## aqueous oxidation of the Si-H bond of Si-H at a corner of a ten-atom cage cut from silicon and capped with H, as on a (111) face (a cluster model of silicon) by H2O2 with HCl, 3 further explicit waters, etchant at 1 mol/L, its parts already together, one-step oxidation
ωB97M-V/SMD//B3LYP-D4 results
remark: this method missed its lab check
Gibbs energy of the reactant complex relative to the separated reactants (25 °C): 31.5 kJ/mol
Gibbs energy of the product complex relative to the separated reactants (25 °C): -392.9 kJ/mol

## the aqueous oxidation of the Si-Si bond of SiH(OH)2-SiH3 (a cluster model of silicon) by H2O2 with NH3, 3 further explicit waters, etchant at 1 mol/L, its parts already together, multistep oxidation
r2SCAN-D4/SMD//B3LYP-D4 results
remark: this method missed its lab check
Gibbs energy of the reactant complex relative to the separated reactants (25 °C): 6.6 kJ/mol
Gibbs energy of the first transition state relative to the separated reactants (Si-O forms, 25 °C): 34.6 kJ/mol
Gibbs energy of the intermediate relative to the separated reactants (adduct, 25 °C): 20.8 kJ/mol
Gibbs energy of the second transition state relative to the separated reactants (Si-O forms, Si-Si breaks, O-O breaks and 2 H transfers, 25 °C): 8.7 kJ/mol
Gibbs energy of the product complex relative to the separated reactants (25 °C): -534.6 kJ/mol

## O-O-bond-conserving cleavage of the Si-N bond of Si(NHSiH3)(NH2)2-NH2 by anionic HO2⁻ in water (cluster model of silicon nitride), 3 further explicit waters, etchant at 1 mol/L, associative path
ωB97M-V/C-PCM//B3LYP-D4 results
remark: this method missed its lab check
Gibbs energy of the reactant complex relative to the separated reactants (25 °C): 27.8 kJ/mol
Gibbs energy of the first transition state relative to the separated reactants (Si-O forms, 25 °C): 42.0 kJ/mol
Gibbs energy of the first intermediate relative to the separated reactants (adduct, 25 °C): 37.1 kJ/mol
Gibbs energy of the second transition state relative to the separated reactants (H transfer, 25 °C): 44.7 kJ/mol
Gibbs energy of the second intermediate relative to the separated reactants (adduct, 25 °C): 21.4 kJ/mol
Gibbs energy of the third transition state relative to the separated reactants (Si-N breaks, 25 °C): 18.9 kJ/mol

## Sn(OH)3–OSn(OH)3 + H2O (aqueous Sn–O cleavage, SnO2 cluster model), 6 further explicit waters, in pure water, hydrolysis
PBE0-D3(BJ)/SMD//B3LYP-D4 results
remark: this method missed its lab check; a structure keeps a stray imaginary mode; includes the metal's uptake of water; the metal may hold too few waters; forms with a further bridge, which can be much lower, were left out
Gibbs energy of the reactant complex relative to the separated reactants (25 °C): -101.7 kJ/mol

## splitting of the silicon model compound Si(SiH3)3-SiH3 at the Si-Si bond by the OH⁻ anion in water, 3 further explicit waters, etchant at 1 mol/L, associative path
r2SCAN-D4/SMD//B3LYP-D4 results
remark: this method missed its lab check
Gibbs energy of the reactant complex relative to the separated reactants (25 °C): 33.8 kJ/mol
Gibbs energy of the first transition state relative to the separated reactants (Si-O forms, 25 °C): 54.1 kJ/mol
Gibbs energy of the first intermediate relative to the separated reactants (adduct, 25 °C): 50.0 kJ/mol
Gibbs energy of the second intermediate relative to the separated reactants (with the bond broken and a new group on the center, 25 °C): 48.3 kJ/mol
Gibbs energy of the third transition state relative to the separated reactants (H transfer, 25 °C): 53.5 kJ/mol
Gibbs energy of the product complex relative to the separated reactants (25 °C): -45.0 kJ/mol

## oxidative reaction of H2SO5 with the Si–H bond of the silicon model cluster Si(SiH3)(OH)2–H in aqueous medium, 3 further explicit waters, etchant at 1 mol/L, its parts already together, multistep oxidation
LC-ωPBE-D3(BJ)/SMD//B3LYP-D4 results
remark: this method missed its lab check
Gibbs energy of the reactant complex relative to the separated reactants (25 °C): 17.0 kJ/mol
Gibbs energy of the first transition state relative to the separated reactants (Si-O forms and H transfer, 25 °C): 57.5 kJ/mol
Gibbs energy of the intermediate relative to the separated reactants (adduct, 25 °C): 43.1 kJ/mol
Gibbs energy of the second transition state relative to the separated reactants (H-O forms, Si-H breaks, O-O breaks and 2 H transfers, 25 °C): 107.8 kJ/mol
Gibbs energy of the product complex relative to the separated reactants (25 °C): -452.4 kJ/mol

## the aqueous cleavage of the Ge-Si bond of GeH(SiH3)2-SiH3 (a cluster model of SiGe) by water (helped by H3PO4), 3 further explicit waters, etchant at 1 mol/L, direct path with no adduct
r2SCAN-D4/SMD//B3LYP-D4 results
remark: this method missed its lab check
Gibbs energy of the reactant complex relative to the separated reactants (25 °C): 36.0 kJ/mol
Gibbs energy of the product complex relative to the separated reactants (25 °C): 43.9 kJ/mol

## the aqueous cleavage of the Si-N bond of Si(NH2)2(OH)-NHSiH3 (a cluster model of silicon nitride) by HF2⁻, 1 further explicit water, etchant at 1 mol/L, associative path
r2SCAN-D4/SMD//B3LYP-D4 results
remark: this method missed its lab check; with so few waters the separated reactants lie too high, so the etchant seems too reactive
Gibbs energy of the reactant complex relative to the separated reactants (25 °C): 7.8 kJ/mol
Gibbs energy of the first transition state relative to the separated reactants (Si-F forms, 25 °C): 46.3 kJ/mol
Gibbs energy of the first intermediate relative to the separated reactants (adduct, 25 °C): -23.6 kJ/mol
Gibbs energy of the second transition state relative to the separated reactants (H transfer, 25 °C): 37.9 kJ/mol
Gibbs energy of the second intermediate relative to the separated reactants (adduct, 25 °C): 40.2 kJ/mol
Gibbs energy of the third transition state relative to the separated reactants (H transfer, 25 °C): 39.3 kJ/mol

## the aqueous oxidation of the Si-H bond of Si(OH)-H on an edge of a ten-atom cage cut from silicon and capped with H, as on a (100) face (a cluster model of silicon) by H2O2 with HF, 3 further explicit waters, etchant at 1 mol/L, its parts already together, multistep oxidation
ωB97M-V/SMD//B3LYP-D4 results
remark: this method missed its lab check
Gibbs energy of the reactant complex relative to the separated reactants (25 °C): 23.8 kJ/mol
Gibbs energy of the first transition state relative to the separated reactants (Si-O forms and 2 H transfers, 25 °C): 71.1 kJ/mol
Gibbs energy of the intermediate relative to the separated reactants (adduct, 25 °C): 60.5 kJ/mol
Gibbs energy of the second transition state relative to the separated reactants (H-O forms, Si-H breaks, O-O breaks and 2 H transfers, 25 °C): 106.6 kJ/mol
Gibbs energy of the product complex relative to the separated reactants (25 °C): -421.9 kJ/mol

## the aqueous cleavage of the Si-O bond of Si(OSiH3)2(OH)-OH (a cluster model of SiO2) by F⁻ with NH4⁺, 3 further explicit waters, etchant at 1 mol/L, its parts already together, associative path
LC-ωPBE-D3(BJ)/SMD//B3LYP-D4 results
remark: this method missed its lab check
Gibbs energy of the reactant complex relative to the separated reactants (25 °C): 10.1 kJ/mol
Gibbs energy of the first transition state relative to the separated reactants (Si-F forms, 25 °C): 45.3 kJ/mol
Gibbs energy of the first intermediate relative to the separated reactants (adduct, 25 °C): 27.9 kJ/mol
Gibbs energy of the second transition state relative to the separated reactants (2 H transfers, 25 °C): 62.9 kJ/mol
Gibbs energy of the second intermediate relative to the separated reactants (adduct, 25 °C): 59.3 kJ/mol
Gibbs energy of the third intermediate relative to the separated reactants (adduct, 25 °C): 64.1 kJ/mol

## HF2⁻-mediated Hf–O bond scission in the HfO2 model cluster Hf(OH)3-OHf(OH)3 in water, 6 further explicit waters, etchant at 1 mol/L, a path on which the metal first binds the new group
LC-ωPBE-D3(BJ)/SMD//B3LYP-D4 results
remark: this method missed its lab check; includes the metal's uptake of water; the metal may hold too few waters; forms with a further bridge, which can be much lower, were left out
Gibbs energy of the reactant complex relative to the separated reactants (25 °C): -132.9 kJ/mol
Gibbs energy of the first transition state relative to the separated reactants (Hf-F forms, 25 °C): -96.6 kJ/mol
Gibbs energy of the first intermediate relative to the separated reactants (with the bond whole and a new group other than water on the metal, 25 °C): -154.2 kJ/mol
Gibbs energy of the second transition state relative to the separated reactants (Hf-F forms, 25 °C): -128.7 kJ/mol
Gibbs energy of the second intermediate relative to the separated reactants (with the bond whole and a new group other than water on the metal, 25 °C): -189.4 kJ/mol
Gibbs energy of the third transition state relative to the separated reactants (Hf-O breaks, 25 °C): -131.9 kJ/mol

## wet-etch reaction in which liquid water breaks the Si-Si bond of silicon modeled as a SiF3-SiH2F cluster, 3 further explicit waters, in pure water, associative path
PBE0-D3(BJ)/SMD//B3LYP-D4 results
remark: this method missed its lab check
Gibbs energy of the reactant complex relative to the separated reactants (25 °C): 4.5 kJ/mol
Gibbs energy of the first transition state relative to the separated reactants (Si-O forms and H transfer, 25 °C): 46.8 kJ/mol
Gibbs energy of the intermediate relative to the separated reactants (adduct, 25 °C): 0.9 kJ/mol
Gibbs energy of the second transition state relative to the separated reactants (Si-Si breaks and 3 H transfers, 25 °C): 82.8 kJ/mol
Gibbs energy of the product complex relative to the separated reactants (25 °C): -91.9 kJ/mol

## OH⁻-mediated Ge–O bond scission in the GeO2 model cluster Ge(OH)3-OGe(OH)3 in water, 2 further explicit waters, etchant at 1 mol/L, associative path
ωB97M-V/SMD//B3LYP-D4 results
remark: this method missed its lab check
Gibbs energy of the reactant complex relative to the separated reactants (25 °C): -34.4 kJ/mol
Gibbs energy of the first transition state relative to the separated reactants (Ge-O forms and H transfer, 25 °C): -17.6 kJ/mol
Gibbs energy of the intermediate relative to the separated reactants (adduct, 25 °C): -44.2 kJ/mol
Gibbs energy of the second transition state relative to the separated reactants (Ge-O breaks, 25 °C): -11.0 kJ/mol
Gibbs energy of the product complex relative to the separated reactants (25 °C): -28.3 kJ/mol

## aqueous reaction of the HF2⁻ ion with In(OH)2(H2O)–OSi(OH)3 (a molecular model of indium silicate) to cleave the In–O linkage, 3 further explicit waters, etchant at 1 mol/L, a path on which the metal first binds the new group
LC-ωPBE-D3(BJ)/SMD//B3LYP-D4 results
remark: this method missed its lab check; includes the metal's uptake of water; the metal may hold too few waters; forms with a further bridge, which can be much lower, were left out
Gibbs energy of the reactant complex relative to the separated reactants (25 °C): -41.4 kJ/mol
Gibbs energy of the first transition state relative to the separated reactants (In-F forms, 25 °C): -15.7 kJ/mol
Gibbs energy of the first intermediate relative to the separated reactants (with the bond whole and a new group other than water on the metal, 25 °C): -56.8 kJ/mol
Gibbs energy of the second transition state relative to the separated reactants (In-F forms, 25 °C): -21.9 kJ/mol
Gibbs energy of the second intermediate relative to the separated reactants (with the bond whole and a new group other than water on the metal, 25 °C): -56.5 kJ/mol
Gibbs energy of the third transition state relative to the separated reactants (2 H transfers, 25 °C): -38.6 kJ/mol

## the aqueous cleavage of the Al-N bond of AlF2(H2O)-NHAl(OH)2(H2O) (a cluster model of AlN) by F⁻, 3 further explicit waters, etchant at 1 mol/L, a path on which the metal first binds the new group
r2SCAN-D4/SMD//B3LYP-D4 results
remark: this method missed its lab check; includes the metal's uptake of water; the metal may hold too few waters; forms with a further bridge, which can be much lower, were left out
Gibbs energy of the reactant complex relative to the separated reactants (25 °C): -23.6 kJ/mol
Gibbs energy of the first transition state relative to the separated reactants (Al-F forms and 2 H transfers, 25 °C): 3.4 kJ/mol
Gibbs energy of the intermediate relative to the separated reactants (with the bond whole and a new group other than water on the metal, 25 °C): -44.1 kJ/mol
Gibbs energy of the second transition state relative to the separated reactants (Al-N breaks, 25 °C): 3.7 kJ/mol
Gibbs energy of the product complex relative to the separated reactants (25 °C): -78.5 kJ/mol

## the aqueous cleavage of the Si-N bond of Si(OPO(OH)2)(OH)2-NHSiH3 (a cluster model of nitride in phosphoric acid) by H2PO4⁻, 3 further explicit waters, etchant at 1 mol/L, associative path
r2SCAN-D4/SMD//B3LYP-D4 results
remark: this method missed its lab check
Gibbs energy of the reactant complex relative to the separated reactants (25 °C): -47.6 kJ/mol
Gibbs energy of the first transition state relative to the separated reactants (Si-O forms, 25 °C): -11.1 kJ/mol
Gibbs energy of the intermediate relative to the separated reactants (adduct, 25 °C): -47.3 kJ/mol
Gibbs energy of the second transition state relative to the separated reactants (Si-N breaks, 25 °C): -38.6 kJ/mol
Gibbs energy of the product complex relative to the separated reactants (25 °C): -81.8 kJ/mol

## Si nitride Si-N scission by H3PO4 (Si(NH2)3-NH2 cluster, aqueous phase), 2 further explicit waters, etchant at 1 mol/L, associative path
LC-ωPBE-D3(BJ)/SMD//B3LYP-D4 results
remark: this method missed its lab check
Gibbs energy of the reactant complex relative to the separated reactants (25 °C): -30.8 kJ/mol
Gibbs energy of the first transition state relative to the separated reactants (Si-O forms and H transfer, 25 °C): -11.3 kJ/mol
Gibbs energy of the intermediate relative to the separated reactants (adduct, 25 °C): -97.3 kJ/mol
Gibbs energy of the second transition state relative to the separated reactants (Si-N breaks, 25 °C): -44.8 kJ/mol
Gibbs energy of the product complex relative to the separated reactants (25 °C): -142.9 kJ/mol

## wet-etch step cleaving the Ge-H bond of GeH2(GeH3)-H (Ge cluster model) with HF2⁻ and NH4⁺ in water, 3 further explicit waters, etchant at 1 mol/L, its parts already together, direct path with no adduct
LC-ωPBE-D3(BJ)/SMD//B3LYP-D4 results
remark: this method missed its lab check
Gibbs energy of the reactant complex relative to the separated reactants (25 °C): 20.5 kJ/mol
Gibbs energy of the transition state relative to the separated reactants (Ge-F forms, Ge-H breaks and H transfer, 25 °C): 131.0 kJ/mol
Gibbs energy of the product complex relative to the separated reactants (25 °C): 22.2 kJ/mol

## Ti–O bond cleavage in Ti(OH)F2-OTi(OH)3 (a cluster model of TiO2) by HF in aqueous solution, 3 further explicit waters, etchant at 1 mol/L, a path on which the metal first binds the new group
PBE0-D3(BJ)/SMD//B3LYP-D4 results
remark: this method missed its lab check; includes the metal's uptake of water; the metal may hold too few waters; forms with a further bridge, which can be much lower, were left out
Gibbs energy of the reactant complex relative to the separated reactants (25 °C): -7.6 kJ/mol
Gibbs energy of the first transition state relative to the separated reactants (Ti-F forms and H transfer, 25 °C): 23.9 kJ/mol
Gibbs energy of the intermediate relative to the separated reactants (with the bond whole and a new group other than water on the metal, 25 °C): -38.7 kJ/mol
Gibbs energy of the product complex relative to the separated reactants (25 °C): -14.1 kJ/mol

## aqueous cleavage of the Ge-O bond of Ge(GeH3)(OH)2-OGeH3 (a cluster model of germanium's native oxide) by F⁻, 3 further explicit waters, etchant at 1 mol/L, associative path
LC-ωPBE-D3(BJ)/SMD//B3LYP-D4 results
remark: this method missed its lab check
Gibbs energy of the reactant complex relative to the separated reactants (25 °C): 32.4 kJ/mol
Gibbs energy of the first transition state relative to the separated reactants (Ge-F forms, 25 °C): 50.7 kJ/mol
Gibbs energy of the intermediate relative to the separated reactants (adduct, 25 °C): 38.8 kJ/mol
Gibbs energy of the second transition state relative to the separated reactants (Ge-O breaks, 25 °C): 83.6 kJ/mol
Gibbs energy of the product complex relative to the separated reactants (25 °C): 43.0 kJ/mol

## OH⁻-mediated Ge–Si bond scission in the SiGe model cluster GeH2(SiH3)-SiH3 in water, 6 further explicit waters, etchant at 1 mol/L, direct path with no adduct
LC-ωPBE-D3(BJ)/SMD//B3LYP-D4 results
remark: this method missed its lab check
Gibbs energy of the reactant complex relative to the separated reactants (25 °C): 31.6 kJ/mol
Gibbs energy of the intermediate relative to the separated reactants (with the bond broken and a new group on the center, 25 °C): 120.4 kJ/mol
Gibbs energy of the second transition state relative to the separated reactants (H transfer, 25 °C): 130.5 kJ/mol
Gibbs energy of the product complex relative to the separated reactants (25 °C): 25.4 kJ/mol

## Si-Ge bond breaking by H2O, with assistance from NH3, in the water-solvated SiH(OH)2-GeH3 cluster model of SiGe, 3 further explicit waters, etchant at 1 mol/L, associative path
ωB97M-V/SMD//B3LYP-D4 results
remark: this method missed its lab check
Gibbs energy of the reactant complex relative to the separated reactants (25 °C): 15.8 kJ/mol
Gibbs energy of the first transition state relative to the separated reactants (Si-O forms and H transfer, 25 °C): 52.9 kJ/mol
Gibbs energy of the first intermediate relative to the separated reactants (adduct, 25 °C): 40.3 kJ/mol
Gibbs energy of the second intermediate relative to the separated reactants (with the bond broken and a new group on the center, 25 °C): -8.1 kJ/mol
Gibbs energy of the third transition state relative to the separated reactants (H transfer, 25 °C): 11.0 kJ/mol
Gibbs energy of the product complex relative to the separated reactants (25 °C): -76.3 kJ/mol

## aqueous-phase silicon–nitrogen bond scission by H2F3⁻ in silicon oxynitride modeled as the Si(OSiH3)3-NHSiH3 cluster, 3 further explicit waters, etchant at 1 mol/L, associative path
ωB97M-V/C-PCM//B3LYP-D4 results
remark: this method missed its lab check
Gibbs energy of the reactant complex relative to the separated reactants (25 °C): 33.1 kJ/mol
Gibbs energy of the first transition state relative to the separated reactants (Si-F forms and 2 H transfers, 25 °C): 63.2 kJ/mol
Gibbs energy of the first intermediate relative to the separated reactants (adduct, 25 °C): 38.7 kJ/mol
Gibbs energy of the second transition state relative to the separated reactants (H transfer, 25 °C): 61.2 kJ/mol
Gibbs energy of the second intermediate relative to the separated reactants (adduct, 25 °C): 13.6 kJ/mol
Gibbs energy of the third transition state relative to the separated reactants (Si-N breaks, 25 °C): 25.8 kJ/mol

## aqueous Si-O scission with F⁻ as the etching species (Si(OH)2F-OSiH3 cluster for SiO2), 2 further explicit waters, etchant at 1 mol/L, associative path
ωB97M-V/C-PCM//B3LYP-D4 results
remark: this method missed its lab check
Gibbs energy of the reactant complex relative to the separated reactants (25 °C): -6.5 kJ/mol
Gibbs energy of the first transition state relative to the separated reactants (Si-F forms, 25 °C): 4.3 kJ/mol
Gibbs energy of the intermediate relative to the separated reactants (adduct, 25 °C): -18.2 kJ/mol
Gibbs energy of the second transition state relative to the separated reactants (Si-O breaks, 25 °C): 36.7 kJ/mol
Gibbs energy of the product complex relative to the separated reactants (25 °C): -5.5 kJ/mol

## the aqueous cleavage of the Ga-O bond of Ga(OH)F(H2O)-OGa(OH)2(H2O) (a cluster model of Ga2O3) by acid hydrolysis with H3O⁺, 3 further explicit waters, etchant at 1 mol/L, hydrolysis
ωB97M-V/SMD//B3LYP-D4 results
remark: this method missed its lab check; includes the metal's uptake of water; the metal may hold too few waters; forms with a further bridge, which can be much lower, were left out
Gibbs energy of the reactant complex relative to the separated reactants (25 °C): -38.5 kJ/mol
Gibbs energy of the transition state relative to the separated reactants (Ga-O breaks, 25 °C): 16.1 kJ/mol
Gibbs energy of the product complex relative to the separated reactants (25 °C): -25.7 kJ/mol

## HF2⁻-mediated Si–Ge bond scission in the SiGe model cluster Si(OH)2F-GeH3 in water, 3 further explicit waters, etchant at 1 mol/L, associative path
PBE0-D3(BJ)/SMD//B3LYP-D4 results
remark: this method missed its lab check
Gibbs energy of the reactant complex relative to the separated reactants (25 °C): 9.4 kJ/mol
Gibbs energy of the first transition state relative to the separated reactants (Si-F forms, 25 °C): 32.0 kJ/mol
Gibbs energy of the first intermediate relative to the separated reactants (adduct, 25 °C): 15.9 kJ/mol
Gibbs energy of the second transition state relative to the separated reactants (Si-Ge breaks, 25 °C): 46.0 kJ/mol
Gibbs energy of the second intermediate relative to the separated reactants (with the bond broken and a new group on the center, 25 °C): 12.9 kJ/mol
Gibbs energy of the third transition state relative to the separated reactants (3 H transfers, 25 °C): 16.0 kJ/mol

## HF2⁻-mediated Si–O bond scission in the SiO2 model cluster SiF3-OSi(OH)3 in water, no further explicit waters, etchant at 1 mol/L, associative path
PBE0-D3(BJ)/SMD//B3LYP-D4 results
remark: this method missed its lab check; with so few waters the separated reactants lie too high, so the etchant seems too reactive
Gibbs energy of the reactant complex relative to the separated reactants (25 °C): -10.6 kJ/mol
Gibbs energy of the first transition state relative to the separated reactants (Si-F forms and H transfer, 25 °C): 5.5 kJ/mol
Gibbs energy of the first intermediate relative to the separated reactants (adduct, 25 °C): -26.4 kJ/mol
Gibbs energy of the second transition state relative to the separated reactants (Si-F forms and H transfer, 25 °C): 34.0 kJ/mol
Gibbs energy of the second intermediate relative to the separated reactants (adduct, 25 °C): -33.7 kJ/mol
Gibbs energy of the third transition state relative to the separated reactants (Si-O breaks, 25 °C): -29.9 kJ/mol

## aqueous-phase HO2⁻ oxidation of the Si-H bond, with SiH2(NH2)-H as a cluster model of hydrogen-rich nitride or polysilazane, 3 further explicit waters, etchant at 1 mol/L, multistep oxidation
PBE0-D3(BJ)/SMD//B3LYP-D4 results
remark: this method missed its lab check
Gibbs energy of the reactant complex relative to the separated reactants (25 °C): 8.7 kJ/mol
Gibbs energy of the first intermediate relative to the separated reactants (adduct, 25 °C): 15.1 kJ/mol
Gibbs energy of the second transition state relative to the separated reactants (H transfer, 25 °C): 16.0 kJ/mol
Gibbs energy of the second intermediate relative to the separated reactants (adduct, 25 °C): -21.5 kJ/mol
Gibbs energy of the third transition state relative to the separated reactants (Si-O forms, 25 °C): 30.5 kJ/mol
Gibbs energy of the third intermediate relative to the separated reactants (adduct, 25 °C): -5.1 kJ/mol

## Ge(GeH3)(OH)2-GeH3 + HF reaction in water (Ge-Ge cleavage, Ge cluster model), 6 further explicit waters, etchant at 1 mol/L, associative path
ωB97M-V/SMD//B3LYP-D4 results
remark: this method missed its lab check
Gibbs energy of the reactant complex relative to the separated reactants (25 °C): 17.0 kJ/mol
Gibbs energy of the first transition state relative to the separated reactants (Ge-F forms, 25 °C): 62.7 kJ/mol
Gibbs energy of the first intermediate relative to the separated reactants (adduct, 25 °C): 50.9 kJ/mol
Gibbs energy of the second transition state relative to the separated reactants (Ge-Ge breaks, 25 °C): 125.0 kJ/mol
Gibbs energy of the second intermediate relative to the separated reactants (with the bond broken and a new group on the center, 25 °C): 120.0 kJ/mol
Gibbs energy of the product complex relative to the separated reactants (25 °C): -2.7 kJ/mol

## aqueous oxidation of the Si-P bond of SiH2(OH)-PH2 (a cluster model of phosphorus-doped silicon) by H2O2 with HCl, 3 further explicit waters, etchant at 1 mol/L, its parts already together, multistep oxidation
r2SCAN-D4/SMD//B3LYP-D4 results
remark: this method missed its lab check
Gibbs energy of the reactant complex relative to the separated reactants (25 °C): 15.0 kJ/mol
Gibbs energy of the first transition state relative to the separated reactants (Si-O forms and 2 H transfers, 25 °C): 56.6 kJ/mol
Gibbs energy of the intermediate relative to the separated reactants (adduct, 25 °C): 46.4 kJ/mol
Gibbs energy of the second transition state relative to the separated reactants (P-O forms, Si-P breaks, O-O breaks and H transfer, 25 °C): 52.2 kJ/mol
Gibbs energy of the product complex relative to the separated reactants (25 °C): -414.1 kJ/mol

## the aqueous cleavage of the Ti-O bond of Ti(OH)3-OTi(OH)3 (a cluster model of TiO2) by HF with H3O⁺, 3 further explicit waters, etchant at 1 mol/L, its parts already together, a path on which the metal first binds the new group
ωB97M-V/SMD//B3LYP-D4 results
remark: this method missed its lab check; includes the metal's uptake of water; the metal may hold too few waters; forms with a further bridge, which can be much lower, were left out
Gibbs energy of the reactant complex relative to the separated reactants (25 °C): -46.8 kJ/mol
Gibbs energy of the first transition state relative to the separated reactants (Ti-F forms and H transfer, 25 °C): -33.2 kJ/mol
Gibbs energy of the intermediate relative to the separated reactants (with the bond whole and a new group other than water on the metal, 25 °C): -88.8 kJ/mol
Gibbs energy of the product complex relative to the separated reactants (25 °C): -51.4 kJ/mol

## the aqueous cleavage of the Si-Si bond of SiH2(OH)-SiH3 (a cluster model of silicon) by F⁻ with NH4⁺, 3 further explicit waters, etchant at 1 mol/L, its parts already together, associative path
ωB97M-V/SMD//B3LYP-D4 results
remark: this method missed its lab check
Gibbs energy of the reactant complex relative to the separated reactants (25 °C): 19.5 kJ/mol
Gibbs energy of the first transition state relative to the separated reactants (Si-F forms, 25 °C): 41.4 kJ/mol
Gibbs energy of the first intermediate relative to the separated reactants (adduct, 25 °C): 29.5 kJ/mol
Gibbs energy of the second transition state relative to the separated reactants (Si-Si breaks, 25 °C): 55.8 kJ/mol
Gibbs energy of the second intermediate relative to the separated reactants (with the bond broken and a new group on the center, 25 °C): 41.5 kJ/mol
Gibbs energy of the product complex relative to the separated reactants (25 °C): -83.9 kJ/mol